{"formula": "amorphous ternary oxide containing gallium and zinc in a mole ratio of 2 to 1", "case": "Ga atom (bonded to 5 O; 3.45 Å from the defect) at interstitial H (charge +1; as a hydroxyl; nearest metals Ga at 2.4 Å, Ga at 2.5 Å, Zn at 2.5 Å, Ga at 2.6 Å and Ga at 3.4 Å)", "xc": "r²SCAN", "remark": "such values missed their lab check; a learned potential made the glass; includes a lasting rearrangement of the glass", "⁷¹Ga quadrupolar coupling constant C_Q [MHz]": 9.6, "quadrupolar asymmetry parameter η_Q": 0.29}
{"formula": "α-Al2O3", "sg": "R-3c", "case": "Hf on Al's site next to a vacancy of Al, charge 0, spin 1, about C1 symmetry, nucleus: O with 4 Al at 1.85 to 2.08 Å, 2.29 Å from the atom with the most spin", "xc": "r²SCAN on HSE06 geometries", "remark": "in a test radical the isotropic part was over 25% off the all-electron value", "¹⁷O A_iso [MHz]": -19.2, "A_dip(¹⁷O) (A∥ = A_iso + 2A_dip) [MHz]": -12.6}
{"formula": "c-In₂O₃", "case": "Rh_In, charge +2, spin 1, on the In site with 6 O at a mean 2.18 Å, about Ci symmetry, nucleus: Rh with 6 O at 1.87 to 2.03 Å, part of the defect and with the most spin", "xc": "DD-PBE0 on HSE06 geometries", "remark": "transition-metal guests' couplings missed their lab check; the orbital term is left out, and may be large", "isotropic hyperfine constant a_iso of rhodium-103 [MHz]": 35.2, "anisotropic ¹⁰³Rh hyperfine constant b (A∥ = a + 2b) [MHz]": -10.4}
{"formula": "bare wurtzite ZnO(10-10)", "case": "surface Zn atom (bonded to 3 O, and to Br of the adsorbate; level with the adsorbate-free surface's top heavy atom; Zn-O 1.89 to 1.99 Å, Zn-adsorbate Br 2.59 Å) beside reacted HBr (split into Br (on Zn) and H (on O)), coverage 0.75 per nm²", "xc": "PBEsol ΔSCF on r²SCAN+rVV10 geometries", "remark": "its lab check passed, but had no case like this; its calibration, in a metal, may not carry over; other products may be lower", "E_B(Zn 2p3/2) (adsorbate-free surface E_vac = 0, calibrated to one experimental line) [eV]": 1026.35}